Computed values

crystal  case  theory  remark  electron barrier (interface that the polarization points away from) [eV]  electron barrier (interface that the polarization points toward) [eV]  hole barrier (interface that the polarization points away from) [eV]  hole barrier (interface that the polarization points toward) [eV]
Pca2_1 Hf0.5Zr0.5O2(111) ferroelectric capacitor with Ir(111) electrodes under short-circuit boundary conditions  6 cation planes thick, ordered alloy, fcc Ir strained to fit the film, abrupt single-domain model, polarization counted from cubic fluorite, with 1/2 O removed for each outermost cation at its top interface, polarized toward the top interface  LDA on r2SCAN+rVV10 geometries  the same calculation in HSE06 missed its lab check  1.72  1.63  2.23  2.32
shorted metal-ferroelectric-metal structure of Pca2_1 Hf0.5Zr0.5O2(001) with Ti-terminated TiN(111) as top and bottom electrodes  8 cation planes thick, ordered alloy, rock-salt TiN strained to fit the film, single domain, polarization counted from cubic fluorite, with Ga in place of all the outermost cations and 1/2 O removed for each outermost cation at its top interface, polarized toward the top interface  spin-polarized r2SCAN+rVV10 on geometries relaxed without spin  the same calculation in HSE06 missed its lab check; an interface reacted  0.97  1.60  3.65  3.02
short-circuited IrO2(101)/P4mm-PbZr0.5Ti0.5O3(001)/IrO2(101) heterostructure with O-terminated IrO2 at both interfaces  11 cation planes thick, ending in (Zr,Ti)O2, ordered alloy, rutile IrO2 strained to fit the film, abrupt single-domain model  r2SCAN+rVV10  the same calculation in HSE06 missed its lab check; the electrode is strained by up to 5.9%; an electrode reconstructed  2.01  0.86  0.80  1.94
short-circuited W(110)/Hf0.5Zr0.5O2(001)/W(110) capacitor with a polar Pca2_1 film  8 cation planes, ordered alloy film, bcc W strained in-plane to the film, monodomain with abrupt interfaces, P from cubic fluorite, top electrode's first atomic layer swapped entirely for Ti, up-polarized (toward the top interface)  PBEsol with a finer k-mesh on r2SCAN+rVV10 geometries  the same calculation in HSE06 missed its lab check; a band edge is near the Fermi level in r2SCAN+rVV10, so carriers may spill into the film; electrons in the film probably pin an interface's barrier  1.17  0.25  2.85  3.77
short-circuited CoSi2(001)/Hf0.5Zr0.5O2(001)/CoSi2(001) capacitor with a ferroelectric Pca2_1 film and Si-terminated electrodes  8 cation planes thick, ordered alloy, fluorite-type CoSi2 strained to fit the film, abrupt single-domain model, polarization counted from cubic fluorite, with 1/2 O removed for each outermost cation at its top interface, polarized toward the top interface  LDA on r2SCAN+rVV10 geometries  the same calculation in HSE06 missed its lab check; the electrode is strained by up to 5.1%  1.18  1.06  2.79  2.91
short-circuited Mo(110)/Hf0.5Zr0.5O2(001)/Mo(110) capacitor with a polar Pca2_1 film  8 cation planes thick, ordered alloy, bcc Mo strained to fit the film, single domain, polarization counted from cubic fluorite, with Sn in place of all the outermost cations at its top interface, polarized toward the top interface  PBEsol with a finer k-mesh on r2SCAN+rVV10 geometries  the same calculation in HSE06 missed its lab check; an interface reacted  1.38  1.52  2.68  2.54
polar tetragonal (P4mm) BaTiO3(001) slab between the (001) faces of two short-circuited platinum electrodes  17 cation planes thick, ending in TiO2, fcc Pt strained to fit the film, abrupt single-domain model, with Al in place of all the outermost cations at its top interface, polarized toward the top interface, reached by spontaneous reversal from the opposite polarity  HSE06 band edges on the r2SCAN+rVV10 line-up  this method missed its lab check; carriers spilled into the film in r2SCAN+rVV10, so barriers and fields reflect a pinned band edge, not the interface  0.72  0.21  2.60  3.11
a shorted capacitor of polar (Pca21) Hf0.5Zr0.5O2 (001) between Ta-ended TaN(111) electrodes  10 cation planes thick, ordered alloy, rock-salt TaN strained to fit the film, abrupt single-domain model, polarization counted from cubic fluorite  spin-polarized r2SCAN+rVV10 on geometries relaxed without spin  the same calculation in HSE06 missed its lab check; an electrode reconstructed  1.06  1.82  3.55  2.79
short-circuited LaNiO3(001)/Hf0.5Zr0.5O2(001)/LaNiO3(001) capacitor with a polar Pca2_1 film and LaO-terminated electrodes  8 cation planes thick, ordered alloy, cubic perovskite LaNiO3 strained to fit the film, abrupt single-domain model, polarization counted from cubic fluorite  LDA on r2SCAN+rVV10 geometries  the same calculation in HSE06 missed its lab check; the electrode is strained by up to 6.2%; an electrode reconstructed  2.69  2.31  1.26  1.64